Calculated properties

| Compound | System | Functional | Remark | Result |
|---|---|---|---|---|
| hydroxylated m-HfO₂(1̄11) with 2.3 terminal and 2.3 bridging OH groups per nm² | reaction O-H* + InMe3 → O-InMe2* + CH4 (first ligand exchange), 1.31 nm² cell | ωB97M-V//r²SCAN+rVV10 | not checked against measurements | E_ads of the unreacted molecule (negative = bound) -1.42 eV; reaction energy ΔE, separated reactants → separated products -1.77 eV; reaction energy at the most stable site found, from separated reactants to separated products -2.19 eV; reaction energy to the adsorbed product state, referenced to the separated reactants, before desorption -2.08 eV; desorption energy of the gas-phase product 0.30 eV |
| slab of Ge(110) whose top-layer atoms are each capped with one H | etch step (*Ge)(*GeH)GeBr2 + HBr(g) → (*Ge)GeBr3 + *GeH2 (HBr breaking the Ge-Ge chain bond; once the site has reacted with 1 HBr), 1.36 nm² cell | rev-vdW-DF2//r²SCAN+rVV10 | not checked against measurements | adsorption energy ΔE_ads of the unreacted species (more negative = more strongly bound) -0.24 eV |
| (100)-oriented Si₀.₅Ge₀.₅ with a 2×1 surface whose dimer atoms each carry one H | etch step (*Ge)(*Si)(*SiH)GeH + HCl(g) → (*Ge)(*Si)GeHCl + *SiH2 (HCl breaking the Ge-Si dimer bond), at the Ge that starts bonded to H at 1.54, Si at 2.40, Si at 2.46 and Ge at 2.44 Å, whose 2.46 Å bond breaks, 1.22 nm² cell | HSE06-D3(BJ)//r²SCAN+rVV10 | not checked against measurements; one random arrangement of the alloy | adsorption energy ΔE_ads of the unreacted species (more negative = more strongly bound) -0.25 eV; product energy relative to the separated reactants -0.69 eV |
| chlorine-covered α-cristobalite SiO₂(101) at 4.9 Cl atoms/nm² | etch step (*O)3SiCl + HCl(g) → (*O)2SiCl2 + *OH (HCl breaking the Si-O back bond), 1.63 nm² cell | HSE06-D3(BJ)//r²SCAN+rVV10 | not checked against measurements | adsorption energy ΔE_ads of the unreacted species (more negative = more strongly bound) -0.19 eV; product energy relative to the separated reactants 0.83 eV; energy change on forming the product from the separated reactants at the most favourable site identified 0.25 eV |
| H/Si(100)-(2×1) with H-Si-Si-H dimers | etch step (*Si)2(*SiH)SiH + CF3(g) → (*Si)2(*SiH)Si• + CHF3(g) (CF3• taking H), 1.18 nm² cell | HSE06-D3(BJ)//r²SCAN+rVV10 with a CCSD(T) cluster correction | not checked against measurements | adsorption energy ΔE_ads of the unreacted species (more negative = more strongly bound) -0.13 eV; overall reaction energy (isolated reactants to isolated products) -1.29 eV; E(adsorbed products) − E(separated reactants) -1.44 eV; desorption energy E_des of the volatile product 0.16 eV |
| Si₃N₄ (amorphous, surface F: 4.3 nm⁻², surface NH: 4.3 nm⁻²) | etch step (*N)2(*NH)SiF + HF(g) → (*N)2SiF2···*NH2 (HF adding across the Si-N back bond (to *NH)), at the Si that starts bonded to F at 1.59, N at 1.69, N at 1.80 and N at 1.84 Å, 1.16 nm² cell | r²SCAN+rVV10 | not checked against measurements; one patch of a glass that a learned potential made; one site of one small amorphous model; the surface is metastable, as it has a lower form | adsorption energy ΔE_ads of the unreacted species (more negative = more strongly bound) -0.50 eV |
| clean TiN(100) | reaction GaMe3 → GaMe2* + Me* (dissociative adsorption), 1.16 nm² cell | RPBE//r²SCAN+rVV10 | not checked against measurements; its electronic state is in doubt | E_ads of the unreacted molecule (negative = bound) 0.11 eV; reaction energy from separated reactants to product 0.76 eV |
| NH₂- and H-covered AlN(101̄0), each outermost Al bearing one NH₂ and each outermost N one H | reaction N-H* + AlHMe2 → N-AlMe2* + H2 (first ligand exchange), 0.93 nm² cell | HSE06-D3(BJ)//r²SCAN+rVV10 | not checked against measurements | E_ads of the unreacted molecule (negative = bound) -1.81 eV; reaction energy ΔE, separated reactants → separated products -2.09 eV; reaction energy at the most stable site found, from separated reactants to separated products -2.44 eV; reaction energy to the adsorbed product state, referenced to the separated reactants, before desorption -0.97 eV |
| hydroxylated α-Al₂O₃ (0001) with a bridging OH density of 15.3 nm⁻² | reaction O-H* + SiF4 → O-SiF3* + HF (first ligand exchange), 1.37 nm² cell | RPBE//r²SCAN+rVV10 | not checked against measurements; includes a rearrangement of the surface | binding energy of the reactant to the surface (negative if bound) 0.41 eV |
| hydroxylated wurtzite ZnO(0001) with 5.6 bridging OH/nm² | reaction O-H* + Ta(NMe2)5 → O-Ta(NMe2)4* + HNMe2 (first ligand exchange), 1.08 nm² cell | HSE06-D3(BJ)//r²SCAN+rVV10 | not checked against measurements; the polar slab has an unscreened field | E_ads of the unreacted molecule (negative = bound) -1.65 eV; reaction energy ΔE, separated reactants → separated products -0.50 eV; reaction energy at the most stable site found, from separated reactants to separated products -2.75 eV; reaction energy to the adsorbed product state, referenced to the separated reactants, before desorption -1.39 eV; desorption energy of the gas-phase product 0.89 eV |
| β-Ga₂O₃(010) slab with a fluorinated surface holding 11.6 F per nm² | ligand transfer F* + TiCl4 → Cl* + TiFCl3, which hands Cl to a top Ga atom (originally bonded to 3 F and 2 O; already with 2 Cl in place of as many F), 1.37 nm² cell | r²SCAN+rVV10 | not checked against measurements; the surface is metastable, as it has a lower form | adsorption energy E_ads prior to reaction, with negative values for exothermic adsorption -1.40 eV |
| bare cubic TaN(100), distorted | etch step CH3F(g) → CH3 (on 1 Ta) + F (on 1 Ta) (CH3F breaking its C-F bond), 1.54 nm² cell | RPBE//r²SCAN+rVV10 | not checked against measurements; its electronic state is in doubt; the ideal slab's distortion is peculiar to this cell | adsorption energy E_ads prior to reaction, with negative values for exothermic adsorption 0.40 eV; reaction energy relative to the separated reactants -2.33 eV |
| hydroxylated monoclinic ZrO2(-111), with 4.5 bridging OH per nm² | reaction O-H* + Zr(MeCp)2Me(OMe) → O-Zr(MeCp)2(OMe)* + CH4 (first ligand exchange), 1.33 nm² cell | HSE06-D3(BJ)//r²SCAN+rVV10 | not checked against measurements; includes a rearrangement of the surface | binding energy of the reactant to the surface (negative if bound) -2.05 eV |
| diamond(001)-2×1, otherwise covered with H | reaction C2H2(g) → C2H2* (addition to dangling bonds; one C atom bonds to the bare site) at a bare C atom, a neighbouring C bears H, 1.01 nm² cell | r²SCAN+rVV10 | not checked against measurements | E_ads of the unreacted molecule (negative = bound) -0.23 eV; reaction energy from separated reactants to product -1.50 eV |
| α-AlF3(01-12) with one added AlF3 unit | ligand transfer F* + AlCl3 → Cl* + AlFCl2, which hands Cl to the added Al atom (originally bonded to 5 F), 1.92 nm² cell | r²SCAN+rVV10 | not checked against measurements | adsorption energy E_ads prior to reaction, with negative values for exothermic adsorption -2.54 eV; overall reaction energy, separated reactants to separated products 0.08 eV; reaction energy to the adsorbed products, referenced to the separated reactants, excluding desorption -1.53 eV; desorption energy of the volatile product 1.61 eV |
| adsorbate-free InSb(110) | reaction H2O(g) → OH* + H* (dissociative adsorption; OH goes to the In atom and H to the Sb atom) at two bonded surface atoms (bare In and bare Sb), 1.80 nm² cell | rev-vdW-DF2//r²SCAN+rVV10 | not checked against measurements | E_ads of the unreacted molecule (negative = bound) -0.62 eV; reaction energy from separated reactants to product 0.44 eV |
| 4H-SiC(112̄0):H surface | reaction Al(CH3)3(g) + H* → Al(CH3)2* + CH4(g) (exchange with a surface group; the two bonds swap partners) at a surface Si atom, 1.07 nm² cell | HSE06-D3(BJ)//r²SCAN+rVV10 with a CCSD(T) cluster correction | not checked against measurements | binding energy of the reactant to the surface (negative if bound) -0.72 eV; overall reaction energy ΔE (isolated reactants → isolated products) -0.28 eV; ΔE_rxn from separated reactants to products still adsorbed on the surface -0.46 eV; E_des of the gas-phase product 0.19 eV |
| clean InP(110) | etch step *InF + HF(g) → *InF-F + H (on 1 P), where F is shared with In (HF splitting its H-F bond; once the site has reacted with 1 HF), 1.47 nm² cell | HSE06-D3(BJ)//r²SCAN+rVV10 | not checked against measurements | adsorption energy E_ads prior to reaction, with negative values for exothermic adsorption -1.06 eV; reaction energy relative to the separated reactants -0.55 eV |
| hydroxylated bixbyite In₂O₃(111) surface with a bridging OH density of 3.4 nm⁻² | reaction O-H* + InCl3 → O-InCl2* + HCl (first ligand exchange), 1.78 nm² cell | ωB97M-V//r²SCAN+rVV10 | not checked against measurements | E_ads of the unreacted molecule (negative = bound) -2.74 eV; reaction energy ΔE, separated reactants → separated products -0.49 eV; reaction energy at the most stable site found, from separated reactants to separated products -0.75 eV; reaction energy to the adsorbed product state, referenced to the separated reactants, before desorption -0.90 eV; desorption energy of the gas-phase product 0.42 eV |